Computed values

WCo5 [Cmmm] | PBEsol+DMFT | largest lasting moment of a d shell in the paramagnet 0.479 μB | largest instantaneous moment of a d shell 1.529 μB | mass enhancement of the quasiparticles 1.732
ScCoNiGe2 [I-4m2] | PBEsol+DMFT | largest lasting moment of a d shell in the paramagnet 0.408 μB | largest instantaneous moment of a d shell 1.416 μB | mass enhancement of the quasiparticles 1.447
hcp ruthenium [P6_3/mmc], +1.5% strain applied along the [11-20] axis | PBEsol+DMFT | largest lasting moment of a d shell in the paramagnet 0.092 μB | largest instantaneous moment of a d shell 1.589 μB | mass enhancement of the quasiparticles 1.191
Hf5NbC3 [P31m] | PBEsol+DMFT | largest lasting moment of a d shell in the paramagnet 0.115 μB | largest instantaneous moment of a d shell 1.696 μB | mass enhancement of the quasiparticles 1.019
Ca4CuO5 [I4/m], keeping the Ca4AgO5 lattice | PBEsol+DMFT | largest lasting moment of a d shell in the paramagnet 0.946 μB | largest instantaneous moment of a d shell 0.975 μB
TiBiO3 [R-3c] | PBEsol+DMFT | largest lasting moment of a d shell in the paramagnet 0.303 μB | largest instantaneous moment of a d shell 1.280 μB | mass enhancement of the quasiparticles 1.624
Sr2RuFeO6 [C2/m] | PBEsol+DMFT | largest lasting moment of a d shell in the paramagnet 4.597 μB | largest instantaneous moment of a d shell 4.637 μB
Rb2NbBr2I4 [I4/mmm] | PBEsol+DMFT | largest lasting moment of a d shell in the paramagnet 0.983 μB | largest instantaneous moment of a d shell 1.726 μB
MgTi2B6 [P6/mmm] | PBEsol+DMFT | largest lasting moment of a d shell in the paramagnet 0.000 μB | largest instantaneous moment of a d shell 1.550 μB | mass enhancement of the quasiparticles 1.078
C14 TiCr2, (0001) in-plane biaxial strain of -3% | PBEsol+DMFT | largest lasting moment of a d shell in the paramagnet 0.212 μB | largest instantaneous moment of a d shell 2.020 μB | mass enhancement of the quasiparticles 1.232
VNi5As [P4/mmm] | PBEsol+DMFT | largest lasting moment of a d shell in the paramagnet 0.737 μB | largest instantaneous moment of a d shell 1.998 μB | mass enhancement of the quasiparticles 1.545
PdO2F5 [P1] | PBEsol+DMFT | largest lasting moment of a d shell in the paramagnet 0.053 μB | largest instantaneous moment of a d shell 1.023 μB | mass enhancement of the quasiparticles 1.004